Simulation summary

At the GGA-PBE level, HfTi3O8 in Immm shows a highest zone-centre vibration of the computed cell of 777.2 cm⁻¹.
At the PET-OMAD-S (machine-learned potential) level, Br3 I3 Rb2 Sn1 in Fmm2, #42 shows a highest zone-centre vibration of the computed cell of 201.3 cm⁻¹.
According to SevenNet-0 (machine-learned potential), Ag1 Na1 O3 Ti1 in C2/c, #15 has a highest zone-centre vibration of the computed cell of 704.3 cm⁻¹.
At the GGA-PBEsol level, NaH in Fm-3m shows a highest zone-centre vibration of the computed cell of 840.3 cm⁻¹.
At the rigid-ion Morse (force field) level, Ge1 O12 Sn1 Ti4 in C222, #21 shows a highest zone-centre vibration of the computed cell of 993.6 cm⁻¹.
According to rigid-ion Morse (force field), ordered Sn0.5Si0.5O2 in P2, #3 has a highest zone-centre vibration of the computed cell of 1004 cm⁻¹.
At the GGA-PBE level, ordered Si0.75Ge0.25 in P-4m2, #115 shows a highest zone-centre vibration of the computed cell of 478.0 cm⁻¹ and an energy of mixing from Si and Ge in the Fd-3m structure of 17.95 meV/atom.
According to PET-OMat-S (machine-learned potential), As2 S3 Y4 in P-6m2, #187 has a highest zone-centre vibration of the computed cell of 357.2 cm⁻¹.